Computed values

- WPtNi₂ (space group No. 119), (1 0 0)-oriented surface, 7.3 Å thick layer: HSE06 work function 5.2 eV
- AlCu, (010)-oriented slab, ~8 Å thick, indexed on the ordered crystal's axes, outermost Al replaced by In: HSE06 work function 4.2 eV
- LaYAgCu (space group No. 216), (1 1 0)-oriented surface, 10.2 Å thick layer: PBEsol work function 3.0 eV
- L10 VPt, (1 1 0)-oriented surface, 17.0 Å thick layer: HSE06 work function 4.7 eV